DFT results

BEEF-vdW run on ZrTi2Fe3 (P4/mmm), (110) slab, d_slab = 6.3 Å (remark: doubtful) finished: vacuum work function = 4.44 eV